First-principles data

HfSSe on HfS₂ with the S plane at the interface (S-Hf-Se upward), sliding from AbC AcB to AbC BaC stacking, stacking written from the bottom layer up, anion sites capitalized, lattice mismatch fully accommodated by strain
functional: DFT (LDA)
remark: not checked against measurements; the LDA lacks long-range dispersion
binding energy between the layers in the AbC BaC stacking: 10.48 meV Å⁻²